First-principles data

[DFT (r2SCAN)] D022 TaPd3 in I4/mmm, +1% biaxial strain in the (110) plane: computed energy gap = 0.00 eV
[DFT (r2SCAN)] Cu2SiSe4 in I-42m, No. 121, +2.4% biaxial strain in the (110) plane: average volume per atom = 22.5 Å3/atom
[PBEsol+DMFT] bronze-phase TiO2, +4.5% shear strain between [001] and [010]: largest long-lived d-shell local moment in the paramagnetic state = 0.025 Bohr magnetons, maximum equal-time d-shell moment = 1.175 Bohr magnetons
[DFT-PBEsol] MgCd3S2Se2 in R-3m: average volume per atom = 20.4 Å3/atom